Task: estimate the r²SCAN result for an O atom (bonded to 4 Zn; 2.92 Å from the defect) at an O vacancy holding one H (charge -1; as H on metal; the missing O was bonded to 1 In and 3 Zn; nearest metals Zn at 1.8 Å, Zn at 2.0 Å, Zn at 2.2 Å, In at 2.7 Å and Zn at 3.0 Å) in a-InZnO (In:Zn = 1:5) (remark: not checked against measurements; a learned potential made the glass; it may ionize in a larger cell; metals trap two of the electrons, and in HSE06 such forms are almost never as stable as charge +1; includes a lasting rearrangement of the glass; without the cell's charged background, about 0.2 eV higher per unit of positive charge; with the core hole its sign may differ).
Answer: initial-state chemical shift of the O 1s binding energy from its mean in the defect-free film -0.12 eV and initial-state oxygen 1s core-electron binding energy minus that of the same atom without the defect 0.05 eV

Q: What does rev-vdW-DF2 give for the reaction CH4* → CH3* + H* on Al/Cu-terminated θ-CuAl2(101) (remark: this method missed its lab check)?
A: The forward activation barrier from the adsorbed reactant is 1.62 eV and the apparent activation barrier, referenced to the gas-phase reactant is 1.50 eV.